Within r2SCAN, Sc3Ir3BGe2 (P31m) is found to have a unit-cell parameter a of 6.652 Å and a lattice parameter c of 3.566 Å.
Within r2SCAN+rVV10, a P_B center in Co21Ga2B6 (Fm-3m) (substitution level 1/6) is found to have a ΔE_sub of -0.4 eV.
A neutral Va_Cd center (site 4 of 5) in ordered CdS0.8Se0.2 (Cm) (30 atoms per supercell) was studied in r2SCAN (remark: doubtful: the moment doesn't fit the electron count, so bands are partly filled on this k-mesh), where its net spin magnetic moment per cell equals 1.739 μ_B and its max. atomic spin moment m_s equals 0.226 μ_B.
Within r2SCAN, LaYTe2O2 (Aea2) is found to have an average nearest-neighbor distance around Y (CN = 4) of 2.396 Å.
U4Ir4GaSn (P4/m) was studied in MACE-MPA-0 (machine-learned potential), where its S-wave velocity of the polycrystalline material equals 1.534 km s⁻¹ and its Debye temperature from elastic wave velocities equals 188.4 K.
Within LDA, the (110) face of TlCuZrSe3 (Cmcm) (t_film = 3.7 Å) is found to have an electron affinity of 4.7 eV.
Within HSE06, the (11-20) face of Cs2AgAuTe2 (P-6m2) (t_film = 9.5 Å) is found to have an electron affinity of 2.0 eV.
Within PET-MAD-S 1.6 (machine-learned potential), a neutral Va_Te center (site 2 of 4) in Pb2SnSeTe2 (P1) (relative to the pure elements, supercell of 24 atoms) is found to have an E_f of 2.3 eV.
Within r2SCAN+rVV10, the (100) surface of MoRu2Ni (Imm2) (4.1 Å film) (remark: doubtful) is found to have a DOS near E_F (about ±0.2 eV) of 1.178 states/eV per atom.
Within GAM, a Nb_Te center in ordered KTe0.5S1.5 (P2_1/c) (substitution level 1/4) is found to have a ΔE_sub of -1.5 eV.
Within r2SCAN, LaPd2Rh2Hg (Imm2) is found to have a heat of formation of -0.5 eV atom⁻¹.
Within optB88-vdW, Sc5Ru4In (P4/mmm) (remark: doubtful: it includes the strain energy of another functional's geometry) is found to have a heat of formation of -0.6 eV atom⁻¹.
Within PBEsol, the (100) face of MnFe2Ni3 (P4/nmm) (t_film = 10.4 Å) is found to have a magnetic moment per atom of 1.7 μB/atom.
Within r2SCAN, a W_Cr center in CrPtPdNi (F222) (substitution level 1/8) (remark: doubtful) is found to have a DOS near E_F (about ±0.4 eV) of 0.886 states/eV per atom, an electron spin polarization in an energy window around E_F of 10.71 %, a net spin magnetic moment per cell of 1.652 μ_B and a max. atomic spin moment m_s of 3.159 μ_B.
A Ta_Zr center (next to 3 C) in Zr3AlCN (P-3m1) (substitution level 1/18) was studied in optB88-vdW (remark: doubtful: it includes the strain energy of another functional's geometry), where its ΔE_sub equals 0.1 eV.
Within mBEEF, a H_O center (site 4 of 4) in NaFeSO4F (P-1) (substitution level 1/16) (remark: doubtful: it includes the strain energy of another functional's geometry) is found to have a ΔE_sub of 4.4 eV.
Within HSEsol, ordered W0.8Mo0.2C (P-6m2) is found to have a DOS near E_F (about ±0.4 eV) of 0.117 states/eV per atom.
CuNiSbS3 (P2_12_12_1) was studied in r2SCAN, where its cell volume per atom equals 19 Å^3/atom.
Within PBEsol, an I_Te center (3-fold site) in RuFeTe4 (P2/m) (substitution level 1/16) is found to have a ΔE_sub of 0.8 eV.
Within r2SCAN, an In_Sb center in filled skutterudite SrRu4Sb12 (substitution level 1/24) is found to have a unit-cell parameter a of 9.378 Å and a relative change in mean atomic volume of 0.712 %.
A neutral Va_Zr center (site 1 of 3) in Zr5SnSb2 (C2/c) (relative to the pure elements, supercell of 32 atoms) was studied in r2SCAN+SOC (remark: doubtful: it includes the strain energy of another functional's geometry), where its E_f equals 1.7 eV.
A neutral O interstitial in Mg3Pd (P63cm) (24-atom cell, Mg-rich) was studied in HSE06 (remark: doubtful: it includes the strain energy of another functional's geometry), where its E_f equals -3.5 eV.
Within PBEsol, the (100) surface of Pt6Ag5 (C2/m) (14.7 Å film) is found to have a DOS near E_F (about ±0.2 eV) of 0.820 states/eV per atom.
Within LDA, Hf8Si (I4/mmm) is found to have a DOS near E_F (about ±0.4 eV) of 1.017 states/eV per atom.
Within rVV10, a neutral Va_La center in LaNi2Si2 (P4/nmm) (relative to the pure elements, supercell of 30 atoms) (remark: doubtful: it includes the strain energy of another functional's geometry) is found to have an E_f of 4.0 eV.
Within r2SCAN, a neutral Va_Na center (9-fold site) in Na4CdAs2 (R-3m) (28 atoms per supercell) (remark: doubtful) is found to have a net spin magnetic moment per cell of 0.316 μ_B and a max. atomic spin moment m_s of 0.038 μ_B.
Within PBEsol, Ba4In2Te5Se3 (P1) is found to have a DOS near E_F (about ±0.4 eV) of 0.095 states/eV per atom.
Within PBEsol+U+SOC, the (010) surface of UTi2O6 (C2/m) (5.6 Å film) is found to have a magnetic moment per atom of 0.2 μB/atom.
Within HSE06, the (001) surface of VTaO4 (P21/c) (5.0 Å film) is found to have a specific surface energy of 1.3 J m⁻².
The (100) face of CaMgSi2P4 (I-4) (t_film = 15.8 Å) was studied in optB88-vdW, where its electron affinity equals 4.9 eV.
Within r2SCAN+rVV10, a neutral Ir-on-Cr antisite (site 2 of 2) in CrIr2 (P-62m) (27-atom cell, Cr-rich) is found to have an E_f of 0.5 eV.
Within PET-OMAD-S (machine-learned potential), Cd4ZnHgS6 (Cm) is found to have a S-wave velocity of the polycrystalline material of 1.899 km s⁻¹ and a Debye temperature from elastic wave velocities of 221.3 K.